{"formula": "H in-diffusion at C49-TiSi₂(021) with Si termination", "case": "axes a < c < b, the most weakly bound atom of an adsorbed layer of 9.8 H atoms/nm² (8 per cell), with the others left on the surface, from its most stable site on the surface to that up to 2.37 Å deep, no tunneling", "xc": "BEEF-vdW + harmonic transition-state theory on rescaled rev-vdW-DF2 geometries and vibrations", "remark": "not checked against measurements; the real surface would probably be partly covered by its own adatoms", "decimal logarithm of the rate constant k in reciprocal seconds at 200 °C": 0.3, "decimal logarithm of the rate constant k in reciprocal seconds at 300 °C": 2.6, "decimal logarithm of the rate constant k in reciprocal seconds at 400 °C": 4.1}